First-principles data

Crystal  Space group  System  Method  Remark  Result
rhombohedral Se2SnSr  R-3m  -  r2SCAN+rVV10  -  density 5.19 g/cm³; energy above competing phases 73 meV/atom; cohesive energy 4.05 eV/atom
monoclinic CaCs2O4Zr  P2/c  -  r2SCAN+rVV10  -  volume 17 Å³/atom
cubic N2Pt7Ti9  Pm-3m  (100)-oriented surface  PBEsol  -  surface energy 2.1 J/m2
trigonal Al2Co3Ga4Ir2  P-3m1  (01-14)-oriented surface, no spin  PBEsol  -  work function 4.8 eV
orthorhombic vanadium(II) phosphate (V3(PO4)2)  Pca21  -  r2SCAN+U  -  density 3.79 g/cm³; energy above competing phases 28 meV/atom
Ti3Ni20B6  Fm-3m  (100) surface, no spin  r2SCAN  -  surface energy 2.7 J/m2
CuPt7Sn8Te8  P1  -  r2SCAN+rVV10  -  density 10.17 g/cm³; energy above competing phases 49 meV/atom; cohesive energy 4.43 eV/atom; states at Fermi level 0.33 per eV per atom
full-Heusler GeMnRh2  -  (110)-oriented surface  r2SCAN  -  surface energy 1.5 J/m2
cubic GeN4Ti2  Fd-3m  (210)-oriented surface  r2SCAN  -  surface energy 1.8 J/m2
monoclinic O6ScTaYb2  P21/c  neutral O monovacancy, O-rich  r2SCAN  -  defect formation energy 6.8 eV
orthorhombic Al2MgP4Si  Pmn21  (120)-oriented surface  r2SCAN  -  surface energy 0.9 J/m2
rhombohedral Ga2GeLi2O8Ti  R3  (01-12)-oriented surface  r2SCAN  may be polar  surface energy 1.3 J/m2
YNiP2  I-4m2  (114) surface, no spin  r2SCAN  -  surface energy 1.4 J/m2
trigonal CF2Sc2  P-3m1  -  GW (G0W0 from r2SCAN)  -  computed band gap 2.1 eV
triclinic O41Te20  P1  -  r2SCAN  -  shear modulus 25 GPa; Young's modulus 57 GPa
orthorhombic copper(I) perrhenate (CuReO4)  Cmcm  (112)-oriented surface  r2SCAN+U+rVV10  -  surface energy 0.4 J/m2
triclinic FeNiO6Ti2  P-1  -  r2SCAN+U  -  density 4.90 g/cm³; energy above competing phases 5 meV/atom
CsRbSc4Hf6N12  P2/m  -  r2SCAN  -  energy of formation -1.8 eV/atom
Ni4GeSi  Pnma  (001) surface, no spin  r2SCAN  -  surface energy 1.8 J/m2
orthorhombic MoTa5Te4  Cmmm  -  r2SCAN+rVV10  -  bulk modulus 70 GPa
LiCaLu31O46  P1  -  r2SCAN  -  volume 14 Å³/atom
monoclinic C9Ta10  C2/m  (11-2)-oriented surface  r2SCAN  -  surface energy 1.7 J/m2
orthorhombic BLiO4Zn2  Pmn21  -  r2SCAN  -  energy above competing phases 17 meV/atom
monoclinic Ge8Pt7Y16  Pm  -  r2SCAN  -  energy of formation -1.1 eV/atom